DFT results

PBE run on TaMo (R-3m) (remark: doubtful: it includes the strain energy of another functional's geometry) finished: formation energy from the elements = 0.25 eV per atom
PBEsol run on monoclinic HfO2 (P21/c), in the unit cell of TiO2 finished: static k value = 14.1; vs expt.: unstrained HfO2 (phase not stated): static permittivity 21 (approximate value)